Task: estimate the DD-RSH-CAM result for In5Ga2P5As2 (R3m) (at 1 GPa).
Answer: calculated band gap 0.96 eV

Q: What does PET-MAD-S 1.6 (machine-learned potential) give for SnCGeSi5 (#25)?
A: The volume is 19.1 Å³ per atom.

Task: estimate the PBEsol+U result for AlAsO4 (#216) (remark: without LO-TO splitting).
Answer: highest zone-center phonon frequency 1075 cm⁻¹

Q: What does r2SCAN+D3(BJ) give for the niobium telluride Nb2Te (#129)?
A: The lattice constant a is 3.472 Å, the lattice constant c is 10.63 Å, the density is 8.126 g/cm³, the mean distance to the nearest neighbour is 2.857 Å and the mean distance from Te to its 5 nearest neighbours is 2.880 Å.

Task: estimate the hybrid DFT (HSE06) result for Pb2Sn2S3Se (#8).
Answer: calculated band gap 0.47 eV

Task: estimate the DFT (r2SCAN) result for Ti2Bi5S12 (C2/m) (remark: without LO-TO splitting).
Answer: highest zone-center phonon frequency 361 cm⁻¹

Q: What does hybrid DFT (HSE06) give for the scandium indium telluride ScInTe2 (#8)?
A: The volume is 31.2 Å³ per atom.

Task: estimate the DFT-PBEsol result for intermetallic AgPd (#156).
Answer: volume 15.5 Å³ per atom

Q: What does mBJ give for the indium gallium aluminum antimonide In2GaAlSb4 (#115)?
A: The mean electron effective mass is 0.06 electron masses.

Task: estimate the DFT (r2SCAN) result for the cesium rubidium silver chloride CsRbAgCl7 (#119).
Answer: density 3.118 g/cm³, mean distance to the nearest neighbour 2.607 Å, lattice constant a 7.645 Å, lattice constant c 10.47 Å, mean distance from Cs to its 12 nearest neighbours 3.799 Å and mean distance from Rb to its 12 nearest neighbours 3.799 Å

Q: What does TM give for the yttrium aluminum nitride Y3AlN (#221) (-0.8% isotropic strain within the (111) plane)?
A: The density of states within about 0.2 eV of the Fermi level is 0.400 states/eV per atom, the energy relative to the unstrained cell is 1.897 meV/atom and the mean in-plane stress, positive in tension is -1.721 GPa.

Q: What does rVV10 give for the titanium molybdenum silicide Ti3MoSi2 (#42)?
A: The volume is 15.3 Å³ per atom.

Task: estimate the BEEF-vdW result for Pt3Pd3Ag3In2Ga (#35).
Answer: volume 17.2 Å³ per atom

Q: What does hybrid DFT (HSE06) give for intermetallic W5Ti3 (#115)?
A: The formation energy is 0.10 eV per atom.

Q: What does hybrid DFT (HSE06) give for Sb3Se2 (#166)?
A: The volume is 27.8 Å³ per atom.

Q: What does DFT-PBEsol give for In2NAs (#160)?
A: The density of states within about 0.2 eV of the Fermi level is 0.181 states/eV per atom and the mean Fermi velocity is 4.128 10⁵ m/s.